First-principles data

r2SCAN gives Ir4Sc3Zr (R-3m, no. 166) an imaginary part of the interband dielectric function at 3 eV of 8.4 and an imaginary part of the interband dielectric function at 5 eV of 17.

r2SCAN gives Ca3Ge3Pd (Cmcm, no. 63) an unscreened plasma energy of the conduction electrons of 2.16 eV, a minimum Drude plasma frequency over polarization directions of 0.92 eV, a lowest plasmon energy of 14.03 eV, an αs (opaque sample) of 50 %, a visible light transmittance of a 10 nm film of 29 % and a hyperbolic bandwidth of 0.11 eV.

r2SCAN predicts that InS3Sn2 (Immm, no. 71) has a heat of formation of -0.42 eV atom⁻¹.

HSE06 gives Mn2I3Cl (C2/m) a calculated minimum direct band gap of 3.44 eV and a bandgap calculated with spin–orbit coupling (SOC) of 3.34 eV.

r2SCAN gives Ti2WGa2 (P4/mbm) a ħω_p of 3.99 eV, a root mean square (RMS) electron velocity on the Fermi surface of 4.09 ×10⁵ m/s, a ρλ of 13.1 ×10⁻¹⁶ Ω m², a minimum plasma frequency of 3.54 eV, a Drude plasma energy (maximum over directions) of 4.77 eV and a product of resistivity and electron mean free path along the most favourable axis of 9.59 ×10⁻¹⁶ Ω m².

r2SCAN predicts that ZrV6Sn4 (R-3m) has a Sn 5p orbital occupancy per atom of 3.1 and a Sn 5p-band center vs. EF (occupied states) of -3.37 eV.

r²SCAN+U gives F6MgNiPb (P-31c, no. 163) a ΔE_hull of 22 meV atom⁻¹, a crystal density of 5.31 g/cm³ and a formation energy E_f calculated with spin–orbit coupling (SOC) of -2.849 eV atom⁻¹.

r2SCAN gives RhRuScSi2 (I-4m2, no. 119) a B0 of 177 GPa.